Simulation summary

crystal  symmetry  system  theory  remark  bulk elastic modulus [GPa]
LaRuSi2  Cmcm  -  r²SCAN  -  116
Zr5Ru4In  P4/mmm  -  PBEsol  -  161
Cd2F6Mg  P-31m  lattice parameters set to MgZn2F6 values  CHGNet 0.3.0 (machine-learned potential)  -  139
CaCo5  P6/mmm  -  SevenNet-l3i5 (machine-learned potential)  -  120
AlLaSe3  R-3c  -  MACE-MPA-0+D3(BJ) (machine-learned potential)  doubtful: the cell is unstable against strain in DFT  74
InTe2  P-3m1  -  PBEsol  -  53
MgPb3S3Se  R3m  -  PET-MAD-S 1.6 (machine-learned potential)  -  58
Al4W5  I4/mmm  -  EAM (force field)  doubtful: it relaxed to a cell whose proportions differ from the given one's by over 8%  166
Hf3Te2Se  R32  -  r²SCAN  -  116
AgNiSi2Zr  I-4m2  -  r²SCAN  -  156
PtTi7  Fm-3m  -  EAM (force field)  -  109
Co3Fe6Ni2Pd  P4/mmm  -  SevenNet-0 (machine-learned potential)  -  120
HINa2  P4/mmm  -  PET-MAD-S 1.6+D3(BJ) (machine-learned potential)  -  21
Ca2CrN3  P-1  -  MACE-MPA-0 (machine-learned potential)  -  81
Au2Pt7  P-31m  on the lattice of Ru2Pt7  r²SCAN  -  326
Ag8Sn  I4/mmm  -  PET-OMAD-S (machine-learned potential)  -  105